We ran PBEsol on La₂NiTe (R3̄m, #166) and found that its lowest optical-branch frequency at the BZ center (negative for an imaginary mode) is 64.66 cm^-1.

When ordered HfS₀.₅Se₀.₅Te (Imm2, #44) is calculated with PBEsol, the lowest optical-branch frequency at the BZ center (negative for an imaginary mode) is 54.59 cm^-1.

We ran PBEsol on NaMoTl2F6 (Fm-3m) and found that its lowest optical-branch frequency at the BZ center (negative for an imaginary mode) is -36.15 cm^-1.

We ran HSE06 on monoclinic Ga2S3 (Cc) (-1.5% uniaxial strain along [010], other dimensions held) and found that its lowest optical-branch frequency at the BZ center (negative for an imaginary mode) is 72.43 cm^-1.

We ran PBEsol on AgI₆LiPb₂ (R3, #146) and found that its lowest optical-branch frequency at the BZ center (negative for an imaginary mode) is 30.79 cm^-1, its average electronic part of the relative permittivity is 6.489 and its static refractive index n(0) averaged over directions is 2.547.

We ran rVV10 on C₄O₆ (P2₁/c, #14) and found that its lowest optical-branch frequency at the BZ center (negative for an imaginary mode) is -165.8 cm^-1.

When BaCaBeSb2 (Cmc21) (-1.6% biaxial strain in the (100) plane) is calculated with PET-OMat-S (machine-learned potential), the lowest optical-branch frequency at the BZ center (negative for an imaginary mode) is 52.46 cm^-1.

We ran r²SCAN on Cu2HgSnSeTe3 (Cm) and found that its lowest optical-branch frequency at the BZ center (negative for an imaginary mode) is 34.27 cm^-1.

When CdCsLiO₂ (P3m1, #156) is calculated with MACE-MPA-0 (machine-learned potential), the lowest optical-branch frequency at the BZ center (negative for an imaginary mode) is 55.87 cm^-1.

We ran LDA on AgCNb₂ (R3̄m, #166) and found that its lowest optical-branch frequency at the BZ center (negative for an imaginary mode) is 78.71 cm^-1.

When ordered Hg₀.₅Cd₀.₅C₂N₂S₂ (I4̄, #82) (-1.5% uniaxial strain along [100]) is calculated with r²SCAN, the lowest optical-branch frequency at the BZ center (negative for an imaginary mode) is 29.12 cm^-1, the average electronic part of the relative permittivity is 3.427 and the static refractive index n(0) averaged over directions is 1.851. In the lab, unstrained Hg0.5Cd0.5C2N2S2 (I-4) shows a refractive index of 1.9636 (single crystal, at 656.3 nm, in the basal plane, 293 K).

We ran r2SCAN+D3(BJ)-ATM on Rb2PdH6 (Fm-3m) and found that its lowest optical-branch frequency at the BZ center (negative for an imaginary mode) is 79.47 cm^-1, its average electronic part of the relative permittivity is 2.695, its static refractive index n(0) averaged over directions is 1.642 and its birefringence n∥ − n⊥ relative to the optic axis is 0.000.